Calculated properties

Within r2SCAN+rVV10, the band of the bend of OH bonded to Si (mixed with the motion of the slab's own bonds; the 2nd highest in wavenumber of 3 such; one mode per cell) at the reacting site before the step Hf-O-H* + HfCl4 → Hf-O-HfCl3* + HCl (earlier: HfCl4 binds at O-H and loses Cl as HCl, then H2O replaces the grafted group's Cl with OH, releasing HCl (three times)) on α-cristobalite SiO2(101) with 4.9 single silanols per nm² (1.6 nm² cell) is found to have a share of the named motion in the band of 73 %.

The band of the rock of SiH2 bonded to C and Si (mixed with the motion of the slab's own bonds; one mode per cell) at the reacting site after the step SiH3CH3(g) → SiH2CH3* + H* (at the two atoms of one dimer (bare Si and bare Si)) on clean, 2×1-reconstructed (001) face of silicon (cell area 2.4 nm²) was studied in r2SCAN+rVV10 (remark: the product may have lower forms), where its share of the named motion in the band equals 55 %.